Hf6 O1 in R-3 | r2SCAN | Re εr at 633 nm wavelength: 5.6 | absorptive part ε2 of the complex permittivity for 633 nm light: 24